First-principles data

* AlN (space group P63mc) doped with 3.0×10²¹ cm⁻³ C (6.25% of the Al sublattice), periodic array of neutral dopants, undoped r2SCAN lattice, site symmetry m, no SOC: LAK on r2SCAN geometries (remark: not checked against measurements) mean energy of the minority-spin C p level in the conduction band (above the valence band edge) 5.58 eV, bottom of the minority-spin C p level in the conduction band (above the valence band edge) 5.25 eV, top of the minority-spin C p level in the conduction band (above the valence band edge) 5.79 eV, filling of the minority-spin C p level in the conduction band 0.0 %, share on C of the minority-spin C p level in the conduction band 45 %